{"compound": "amorphous AlF3", "system": "ligand transfer F* + Hacac → acac* + HF, which hands acac to a top Al atom (originally bonded to 5 F), 1.39 nm² cell", "method": "r2SCAN+rVV10", "remark": "this method missed its lab check on barriers; a higher saddle may lie on the way; a lower path may exist; one site of one small amorphous model; the barrier may be largely the molecule's release from another site; the product has a lower form", "overall energy barrier, desorption included (largest energy rise from any state to any later state) [eV]": 2.98}
{"compound": "ruthenium metal (Ru)", "space_group": "Fm3̄m", "system": "isotropic in-plane tensile strain, (100) orientation, out-of-plane lattice spacing optimized", "method": "r2SCAN meta-GGA", "remark": "run without spin, though a magnetic state lies lower at the highest stress; past the first instability in r2SCAN", "out-of-plane strain at 13% biaxial strain [%]": -12.9, "out-of-plane strain at 14% biaxial strain [%]": -22.6}
{"compound": "the reaction SiH3CH3* → CH3* + SiH3* on Si-terminated C54-TiSi2(111) precovered with 8.8 Br per nm²", "system": "1.36 nm² cell", "method": "harmonic transition-state theory on optB88-vdW//rev-vdW-DF2", "remark": "the same calculation in rev-vdW-DF2 missed its lab check on clean surfaces' barriers; the layer has a lower arrangement that the search missed; the surface itself rearranges; the search may have missed a lower arrangement of the layer; may include a further rebuilding of the surface; the layer is metastable; only an estimate, as no saddle converged", "log10 of the reactive sticking coefficient at 300 °C, neglecting site blocking by the layer": -23.2}
{"compound": "gaseous AlMe2Br", "system": "name: bromodimethylaluminium", "method": "binary-encounter-Bethe (BEB) theory on G0W0 levels//ωB97X-D3(BJ)", "remark": "not checked against measurements", "total ionization cross section at an incident electron energy of 12 eV [Å²]": 0.605, "total ionization cross section at an incident electron energy of 15 eV [Å²]": 2.46, "total ionization cross section at an incident electron energy of 20 eV [Å²]": 6.05, "total ionization cross section at an incident electron energy of 30 eV [Å²]": 10.6, "total ionization cross section at an incident electron energy of 50 eV [Å²]": 13.6, "total ionization cross section at an incident electron energy of 70 eV [Å²]": 13.9}